We ran DD-RSH-CAM on Er on As's site in monoclinic As2Se3 (space group P21/c) (on the 4e site with 3 Se neighbours at a mean 2.42 Å) (remark: this charge state isn't settled) and found that its nearest-neighbour Er–Se distance, charge state +2 is 2.79 Å, its magnitude of the Er displacement from its lattice site for defect charge +2 is 1.25 Å, its nearest-neighbour Er–Se distance, charge state 0 is 2.76 Å, its magnitude of the Er displacement from its lattice site for defect charge 0 is 0.72 Å, its nearest-neighbour Er–Se distance, charge state -2 is 2.80 Å and its magnitude of the Er displacement from its lattice site for defect charge -2 is 0.72 Å.